r2SCAN ΔSCF predicts that an O atom (neighbours Ga at 1.83 Å (which has 4 O), Zn at 1.97 Å (5 O), Ga at 2.00 Å (4 O); 2.43 Å from the defect) at interstitial H (charge -1; as H on metal; nearest metals Ga at 1.6 Å, Ga at 2.6 Å, In at 2.7 Å, Zn at 2.9 Å and Ga at 3.0 Å) in amorphous form of InGaZnO4 (remark: not checked against measurements; a learned potential made the glass; usually not the lowest form at this charge; without the cell's charged background, about 0.2 eV higher per unit of positive charge) has a core-level O 1s binding-energy shift (relative to its element's mean in the defect-free film) of -0.60 eV.